DFT results

formula  system  method  remark  result
bare Pt(111) surface  one impact of a neutral 6.8 eV Xe atom, incidence angle 30° from the surface normal, impact parameters 2.00 and 1.15 Å to two top-layer Pt atoms, slab at 0 K, depth measured from the topmost host atom, positive inward  r2SCAN molecular dynamics  one trajectory, not a mean  instantaneous depth of the bombarding particle 160.7 fs into the trajectory -1.92 Å; instantaneous depth of the bombarding particle 190.7 fs into the trajectory -2.36 Å; instantaneous depth of the bombarding particle 220.7 fs into the trajectory -2.84 Å; instantaneous depth of the bombarding particle 280.7 fs into the trajectory -3.81 Å; instantaneous depth of the bombarding particle 310.7 fs into the trajectory -4.28 Å
Si(100)-(2×1), with one Br on each dimer atom  one impact of a neutral 15 eV Ar atom, incident along the normal, aimed at a point 0.1 Å from the middle of the widest gap between the top atoms, on a line that passes 1.90 Å from Si 1.2 Å below the top and 0.15 Å from Si 2.5 Å below the top, slab at 0 K, depths below the host's highest atom, negative above it  r2SCAN molecular dynamics  one trajectory, not a mean  instantaneous depth of the bombarding particle 1.3 fs into the trajectory -5.04 Å; instantaneous depth of the bombarding particle 8.9 fs into the trajectory -4.39 Å; instantaneous depth of the bombarding particle 16.6 fs into the trajectory -3.74 Å; instantaneous depth of the bombarding particle 24.4 fs into the trajectory -3.09 Å; instantaneous depth of the bombarding particle 32.5 fs into the trajectory -2.45 Å; instantaneous depth of the bombarding particle 40.8 fs into the trajectory -1.80 Å
bare Mo(110) surface  one impact of a neutral 15 eV Ar atom, θ = 0° from the surface normal, impact parameter b = 0.87 Å (Mo, top layer) and 0.84 Å (Mo, depth 2.1 Å), T_slab = 0 K, depth = 0 at the topmost host atom, negative above  r2SCAN molecular dynamics  one trajectory, not a mean  instantaneous depth of the bombarding particle 49.4 fs into the trajectory -1.27 Å; instantaneous depth of the bombarding particle 63.6 fs into the trajectory -1.57 Å; instantaneous depth of the bombarding particle 76.3 fs into the trajectory -2.04 Å; instantaneous depth of the bombarding particle 88.3 fs into the trajectory -2.54 Å; instantaneous depth of the bombarding particle 111.8 fs into the trajectory -3.57 Å; instantaneous depth of the bombarding particle 123.4 fs into the trajectory -4.09 Å
adsorbate-free monoclinic HfO2(-111)  one impact of a neutral 5 eV O atom, incident along the normal, aimed at a point 0.1 Å from the highest Hf atom, on a line that passes 1.69 Å from O at the top and 0.10 Å from Hf 0.9 Å below the top, slab at 0 K, depths below the host's highest atom, negative above it  r2SCAN molecular dynamics  one trajectory, not a mean  instantaneous depth of the bombarding particle 55 fs into the trajectory -1.54 Å; instantaneous depth of the bombarding particle 66.8 fs into the trajectory -1.97 Å; instantaneous depth of the bombarding particle 80 fs into the trajectory -2.33 Å; instantaneous depth of the bombarding particle 93 fs into the trajectory -2.69 Å